Calculated properties

According to LDA, HfO2 in the monoclinic P21/c phase, Sc substituting on 12.5% of cation sites and F on 6.25% of anion sites (zero external stress, random alloy modelled by one Hf28Sc4O60F4 SQS) (remark: not checked against measurements) has a shortest edge of the pseudocubic cell of 5.058 Å, a middle edge of the pseudocubic cell of 5.127 Å and a longest edge of the pseudocubic cell of 5.222 Å.
At the optB88-vdW//r2SCAN+rVV10 level, (tert-butylimido)tris(dimethylamido)tantalum adsorbed on a full inhibitor layer of aniline (bound by aniline → C6H6N* + ½ H2; 1.9 per nm²) on bare Ru(0001) (1.57 nm² cell) (remark: not checked against measurements) shows a molecular adsorption energy (negative if bound) of -1.27 eV.
At the r2SCAN-D4//ωB97X-D3(BJ) level, the gas-phase dissociative ionization e⁻ + PtMe2 → PtMe⁺ + CH3 + 2 e⁻ (remark: not checked against measurements; lacks the spin-orbit correction) shows a thermochemical threshold energy at 0 K of 11.92 eV.
At the scalar-relativistic CCSD(T) level, an isolated pair of neutral Cl and Au atoms (lowest electronic state found, relative to the separate atoms) (remark: not checked against measurements) shows an interaction energy (0.45 Å apart) of 2587.4 eV, an interaction energy (0.5 Å apart) of 1874.3 eV, an interaction energy (0.6 Å apart) of 1051.7 eV, an interaction energy (0.8 Å apart) of 374.2 eV, an interaction energy (0.9 Å apart) of 225.8 eV and an interaction energy (1 Å apart) of 138.8 eV.
At the BEEF-vdW on rescaled rev-vdW-DF2 geometries level, an adsorbed N atom on Al3Ta(110) with Al termination (1.4 nitrogen atoms per square nanometre, energetically most favourable site) (remark: the same calculation in rev-vdW-DF2 missed its lab check on pure metals) shows an adsorption energy (N taken from gaseous NH3 minus 3/2 H2, negative if exothermic) of 0.08 eV.
At the BEEF-vdW on rescaled rev-vdW-DF2 geometries level, Cu in place of one Ni atom 4.2 Å below the Al/Ni-terminated NiAl(110) surface (remark: the same calculation in rev-vdW-DF2 missed its lab check on pure metals) shows a substitution energy (Cu taken from solid Cu, Ni returned to ferromagnetic solid Ni) of 0.87 eV.
At the LAK on r2SCAN geometries level, an O atom (bonded to 2 In and 1 Ga at 1.84 to 2.24 Å) in amorphous In-Ga-Zn-O (In:Ga:Zn = 1:4:1) (defect-free quenched configuration #1) (remark: such values missed their lab check; a learned potential made the glass) shows a quadrupole coupling C_Q of ¹⁷O of 5.03 MHz.
At the r2SCAN level, an In atom (bonded to 5 O; 3.88 Å from the defect) at an O vacancy holding one H (charge +1; as H on metal; the missing O was bonded to 1 In, 1 Ga and 1 Zn; nearest metals Zn at 1.9 Å, In at 2.2 Å, Zn at 2.7 Å, Ga at 2.9 Å and In at 3.2 Å) in low-density a-InGaZnO4 (ρ = 5.24 g/cm³) (remark: not checked against measurements; a learned potential made the glass; without the cell's charged background, about 0.2 eV higher per unit of positive charge; with the core hole its sign may differ) shows an initial-state In 1s binding-energy shift (relative to its element's mean in the defect-free film) of 0.33 eV and an initial-state In 1s binding-energy shift (relative to the same atom without the defect) of -0.04 eV.
According to r2SCAN, CrB-type ScSi [Cmcm] (r2SCAN structure, axes c < a < b) has a product ρλ of resistivity and mean free path (constant mean free path, along a) of 41.6 ×10⁻¹⁶ Ω m², a product ρλ of resistivity and mean free path (constant mean free path, along b) of 29.8 ×10⁻¹⁶ Ω m², a product ρλ of resistivity and mean free path (constant mean free path, along c) of 6.99 ×10⁻¹⁶ Ω m² and a product ρλ of resistivity and mean free path (constant mean free path, from the conductivity's mean over directions) of 15.0 ×10⁻¹⁶ Ω m².
At the harmonic transition-state theory on optB88-vdW//rev-vdW-DF2 level, the reaction TaBr* + H* → Ta* + HBr* on N-terminated ε-TaN(10-11) (remark: the same calculation in rev-vdW-DF2 missed its lab check on barriers; a much lower path may exist; no saddle, and the path may rise further) shows a log10 of the forward rate constant in s⁻¹ (200 °C, per site at unit coverages) of -28.7, a log10 of the forward rate constant in s⁻¹ (300 °C, per site at unit coverages) of -21.1, a log10 of the forward rate constant in s⁻¹ (400 °C, per site at unit coverages) of -15.8 and a log10 of the backward rate constant in s⁻¹ (300 °C, per site at unit coverages) of 5.8.
At the r2SCAN level, 3C-SiC (F-43m) with In on 3.12% of the C sites (1.5×10²¹ cm⁻³) (periodic array of neutral dopants, at the undoped r2SCAN lattice, no spin-orbit coupling) (remark: not checked against measurements) shows a shift on doping of the lowest level into which the valence band edge splits (majority spin) of -0.291 eV, a spectral weight of the lowest level into which the valence band edge splits (majority spin) of 79 %, a shift on doping of the second-lowest level into which the valence band edge splits (majority spin) of 1.550 eV and a spectral weight of the second-lowest level into which the valence band edge splits (majority spin) of 16 %.
According to r2SCAN, an In atom (bonded to 6 O; 3.88 Å from the defect) at interstitial H (charge -1; as H on metal; nearest metals Ga at 1.5 Å, Ga at 2.5 Å, In at 2.6 Å, In at 3.0 Å and In at 3.1 Å) in amorphous In-Ga-Zn oxide (In:Ga:Zn = 2:2:1) (remark: such values missed their lab check, which had only other elements; a learned potential made the glass; usually not the lowest form at this charge; includes a lasting rearrangement of the glass) has a quadrupole coupling C_Q of ¹¹⁵In of 198 MHz and a field-gradient asymmetry η of 0.67.
At the r2SCAN+rVV10 level, restructured a-SiO2 terminated by free OH after adsorption of 2.8 HCl molecules per nm² (cell area 1.45 nm²) (remark: a rebuilt layer, which a real surface needn't reach; from a provisional projection; one patch of a glass that a learned potential made) shows a mean Cl-Si ICOHP (added Cl bonded to 1 Si) of -8.43 eV and a mean Cl-Si bond order ICOBI (added Cl bonded to 1 Si) of 0.93.
According to r2SCAN+rVV10, non-polar orthorhombic (Pbcn) HfO2 with Al on 6.25% of the cation sites and compensating vacancies on 1.56% of the O sites (clamped to the polar phase's (111) plane at +2% biaxial strain, in its own lowest orientation, one quasi-random Hf30Al2O63 cell) (remark: not checked against measurements) has a shortest edge of the pseudocubic cell of 4.979 Å, a middle edge of the pseudocubic cell of 5.145 Å and a longest edge of the pseudocubic cell of 5.520 Å.
At the ωB97M-V//ωB97X-D3(BJ) level, the gas-phase reaction WF5⁻ → WF4 + F⁻ (remark: not checked against measurements) shows a dissociation energy at 0 K of 3.60 eV.
At the PBEsol level, rutile TiO2 with 1 Ti replaced by Bi and 1 by Ta in a supercell of 8 formula units (most stable ordering identified (Cm), optimized at zero stress, undistorted rutile axes labeled so that a ≤ b) (remark: the same calculation in PBEsol on the r2SCAN+rVV10 structure missed its lab check) shows an optical permittivity along a of 6.30, an optical permittivity along b of 6.30 and an optical permittivity along c of 7.67.
According to transition-state theory on optB88-vdW//r2SCAN+rVV10, the reaction Mo(MeCp)(CO)2(NO) → Mo(MeCp)(CO)(NO)* + CO (Mo(MeCp)(CO)2(NO) = dicarbonyl(methylcyclopentadienyl)(nitrosyl)molybdenum) at a full inhibitor layer of aniline (bound by aniline + OH* → C6H6N* + H2O; 4.5 per nm²) on amorphous Al2O3 surface bearing 7.2 OH groups per nm² (1.11 nm² periodic slab, gas held at 10 Pa) (remark: not checked against measurements; a structure isn't fully relaxed; a surface atom is drawn up, over an unknown barrier; from a constrained structure, not a true saddle; one patch of a glass that a learned potential made; the slab has a lower form; with estimated vibrations) has a log10 of the rate constant of the reaction from the adsorbed state in s⁻¹ (250 °C) of -49.5.
At the r2SCAN level, Nb migration by the vacancy mechanism in NbN [P-6m2] (self-diffusion) shows a relaxation volume (in the lowest state) of -4.8 Å³ and a relaxation volume (at the transition state) of -2.0 Å³.
According to HSE06 on r2SCAN+rVV10 geometries, a free-standing (110) slab of tetragonal (P42/nmc) ZrO2 with 4 cation layers (orientation given in the axes of a 3.6 × 3.6 × 5.2 Å cell, both faces clean, constrained to its original symmetry) (remark: not checked against measurements; keeps its phase only while its symmetry is held; the k-mesh can miss a band edge) has an electron affinity (from the bulk band edge, mean of both faces) of 3.22 eV.
At the RPBE level, the Ni vacancy on Si-terminated fluorite NiSi2(111) (ideal cut, lowest-energy termination) (remark: not checked against measurements; which defect holds an off-stoichiometry is unsure; a lower form of the defect may exist; this ideal face wouldn't be stable in equilibrium) shows an effective formation energy (against the bulk, stoichiometric crystal at 300 °C) of 0.76 eV.
According to HSE06 (partly with r2SCAN force constants) + T-matrix, O-site S in bromellite (beryllium oxide) (neutral charge state) (remark: not checked against measurements) has a resonant phonon-scattering frequency of 8.2 THz.
At the RPBE ΔSCF on r2SCAN+rVV10 geometries level, an Al atom (bonded to Cl, and to 3 Cu of the surface) of intact adsorbed AlCl on Cu(111) (clean surface) (surface coverage 1.14 nm⁻²) (remark: not checked against measurements) shows a core-level Al 2p3/2 binding-energy shift (relative to Al bonded to Cl in gaseous aluminium monochloride, after adding the adsorbate-free surface's work function) of -3.92 eV.
At the HSE06 on r2SCAN geometries level, an In atom (neighbours O at 2.10, 2.19, 2.24, 2.26 and 2.60 Å; nearest metal Ga at 2.99 Å; 2.18 Å from the defect) at an O vacancy holding one H (charge 0; as H on metal; the missing O was bonded to 1 In and 3 Ga; nearest metals Ga at 1.7 Å, In at 2.2 Å, Ga at 2.3 Å, Ga at 2.4 Å and Ga at 3.0 Å) in amorphous In-Ga-Zn-O (In:Ga:Zn = 1:3:2) (remark: not checked against measurements; a learned potential made the glass; this method's Ga and In couplings were 30 to 70% too small in two measured radicals; the isotropic part lacks core polarization; this form is never the stable one in HSE06) shows an isotropic ¹¹⁵In hyperfine coupling of 1690 MHz, a principal ¹¹⁵In hyperfine value (smallest in size) of 1626 MHz, a principal ¹¹⁵In hyperfine value (middle in size) of 1629 MHz and a principal ¹¹⁵In hyperfine value (largest in size) of 1815 MHz.
According to r2SCAN+rVV10, Mo-site Ga in 2H-molybdenum disulfide [#194] (remark: this charge state isn't settled) has a Bader charge of the Ga atom (defect charge -1) of 1.31 e.